First-principles data

(101) face of alpha-cristobalite SiO2 carrying 4.9 hydroxyls per square nanometre as single silanols, surface O atom (bonded to Si, and to Zr of the adsorbate; 0.3 Å below the adsorbate-free surface's top heavy atom) beside the adsorbed product of the step O-ZrCl3* + NH3 → O-ZrCl2(NH2)* + HCl (earlier: ZrCl4 binds at O-H and loses Cl as HCl), coverage 0.61 per nm²
functional: r²SCAN on r²SCAN+rVV10 geometries
remark: the product may have lower forms
Q_Bader of O (ground state): -1.45 e
Bader charge on O in the core-hole state, including the charge of the hole: -0.84 e

monoclinic hafnium oxide, defect pair of titanium on the hafnium site and a hydrogen interstitial (Ti_{Hf}–H_{i}), charge +1
functional: r2SCAN
Bader atomic charge at a single O site (distance to defect centre: 4.0 Å): -1.29 e
Bader atomic charge at a single O site (distance to defect centre: 5.2 Å): -1.35 e

Al2O3 (amorphous, 7.2 surface OH per nm²), surface O atom (bonded to H and 2 Al; donating an H bond to O; 2.5 Å below the adsorbate-free surface's top heavy atom) beside reacted MeSO3H (split into CH3O3S (on Al) and H (on O)), coverage 0.90 per nm²
functional: r²SCAN on r²SCAN+rVV10 geometries
remark: one small patch, and a learned potential made the glass; the surface is metastable, as it has a lower form; other products may be lower
Q_Bader of O (ground state): -1.57 e
Bader charge on O in the core-hole state, including the charge of the hole: -0.91 e

OH-terminated m-ZrO2(-111) (4.5 bridging OH nm⁻²), O atom (bonded to H and C, and to Zr of the surface; donating an H bond to O) of intact adsorbed HCOOH, coverage 0.75 per nm²
functional: r²SCAN on r²SCAN+rVV10 geometries
remark: at best metastable, as a reacted form is lower; a bond of the surface opens
Q_Bader of O (ground state): -1.25 e
Bader charge on O in the core-hole state, including the charge of the hole: -0.76 e
gain in QTAIM electron population of the adsorbate due to the core hole (exaggerates the charge transfer): 0.29